DFT results

[GGA-PBE] rutile IrO2, neutral Ir-site vacancy, 24-atom cell, O-rich: E_form = 0.40 eV
[r2SCAN+SOC] HfZr3N4 in Imm2, neutral Zr vacancy (site 1 of 2), 32-atom cell, from the pure elements (remark: doubtful: it includes the strain energy of another functional's geometry): E_form = 4.21 eV
[DFT-LDA] hexagonal close-packed Rh, neutral H interstitial, 36-atom cell, from the pure elements (remark: doubtful: it includes the strain energy of another functional's geometry): E_form = -0.25 eV
[r2SCAN meta-GGA] AsGaInSb in P3m1, neutral Ga antisite on the Sb site, 36-atom cell, from the pure elements (remark: doubtful: it includes the strain energy of another functional's geometry): E_form = 1.32 eV
[GGA-PBE] Al2PAs in P3m1, neutral As-on-P antisite, under +1.2% of biaxial strain in the (0001) plane, 36-atom cell, from the pure elements: E_form = 0.22 eV
[GGA-PBE] rock-salt SnTe in Fm-3m, neutral Te vacancy, 32-atom cell, Te-rich (remark: doubtful: it includes the strain energy of another functional's geometry): E_form = 1.66 eV
[GGA-PBEsol] GeMg2O6Sn in R3, neutral Mg-site vacancy (site 2 of 2), 40-atom cell, from the pure elements (remark: doubtful: it includes the strain energy of another functional's geometry): E_form = 8.93 eV
[AM05] β-MoSi2 in P6222, neutral Li interstitial, 27-atom cell, Mo-rich (remark: doubtful: it includes the strain energy of another functional's geometry): E_form = 4.91 eV